* Fe3CoNi8 in Pmmm, aluminum on the nickel site (Al_Ni) (site 2 of 5), 12.5% Al doping: DFT-PBE (remark: doubtful) total spin magnetic moment of the cell 13.47 μ_B
* In3AlNP3 in Amm2, neutral In vacancy (next to 2 N and 2 P), 32-atom cell: r2SCAN+rVV10 (remark: doubtful: the moment doesn't fit the electron count, so bands are partly filled on this k-mesh) total spin magnetic moment of the cell 1.706 μ_B, maximum spin magnetic moment on a single atom 0.663 μ_B
* LiCu3Al4O8 in C2, Pb substituting for Al (site 1 of 3), 1 in 8: PBE+D3 total spin magnetic moment of the cell 1 μ_B, maximum spin magnetic moment on a single atom 0.324 μ_B
* MgCdSSe in P3m1, neutral magnesium-site vacancy (V_Mg), 36-atom supercell: DFT-PBEsol total spin magnetic moment of the cell 1.981 μ_B, maximum spin magnetic moment on a single atom 0.227 μ_B
* WMoO6 in P4cc, P substituting for O (next to 1 W), 1 in 24: DFT-PBEsol (remark: doubtful: the moment doesn't fit the electron count, so bands are partly filled on this k-mesh) total spin magnetic moment of the cell 1.445 μ_B, maximum spin magnetic moment on a single atom 0.614 μ_B
* WMoS2Se2 in P-6m2, As substituting for S, under +1.5% of biaxial strain in the (0001) plane (on the ordered crystal's own axes), 25% As: DFT (LDA) (remark: doubtful) total spin magnetic moment of the cell 0.001 μ_B, maximum spin magnetic moment on a single atom 0.000 μ_B
* Na3OBr in Pm-3m, S substituting for Br, 25% S: DFT-PBE total spin magnetic moment of the cell 0.999 μ_B, maximum spin magnetic moment on a single atom 0.190 μ_B
* In4AlAs5 in Cm, neutral arsenic-site vacancy (V_As) (site 4 of 5), 30-atom supercell: DFT-PBE (remark: doubtful: the moment doesn't fit the electron count, so bands are partly filled on this k-mesh) total spin magnetic moment of the cell 0.554 μ_B, maximum spin magnetic moment on a single atom 0.034 μ_B
* InGaAlP3 in P3m1, neutral phosphorus-site vacancy (V_P) (next to 1 Al and 3 Ga), 24-atom supercell: revPBE (remark: doubtful: the moment doesn't fit the electron count, so bands are partly filled on this k-mesh) total spin magnetic moment of the cell 0.555 μ_B, maximum spin magnetic moment on a single atom 0.102 μ_B
* Ag2AlGaS4 in I-4, neutral gallium-site vacancy (V_Ga), 32-atom supercell: DFT-r2SCAN total spin magnetic moment of the cell 2.999 μ_B, maximum spin magnetic moment on a single atom 0.246 μ_B
* TiCo4Al in F-43m, lead on the aluminum site (Pb_Al), site fraction 1/4: DFT (LDA) (remark: doubtful) total spin magnetic moment of the cell 0.001 μ_B
* PdNi in R-3m, indium on the palladium site (In_Pd), 25% In doping: DFT-PBEsol (remark: doubtful) total spin magnetic moment of the cell 2.096 μ_B